Calculated properties

Al₂Ge₂O₇ (C2/c) by GGA-PBEsol -> density 4.07 g/cm3, formation energy ΔEcp relative to the most competing phases 48 meV/atom
TaNb₂Au (P4₂/mmc) by r2SCAN meta-GGA -> density 13.19 g/cm3, formation energy ΔEcp relative to the most competing phases 25 meV/atom, cohesive energy per atom 6.17 eV atom⁻¹, DOS at the Fermi level 1.40 per eV per atom
Sc₄HfN₅ (R3̄m) by r2SCAN meta-GGA -> density 6.23 g/cm3, formation energy ΔEcp relative to the most competing phases 22 meV/atom, cohesive energy per atom 6.81 eV atom⁻¹, DOS at the Fermi level 0.13 per eV per atom
sudburyite (PdSb) by r2SCAN meta-GGA -> density 9.19 g/cm3, formation energy ΔEcp relative to the most competing phases -33 meV/atom, cohesive energy per atom 3.75 eV atom⁻¹, DOS at the Fermi level 0.41 per eV per atom; vs lab value: density 9.41 g/cm³ (sudburyite, X-ray density)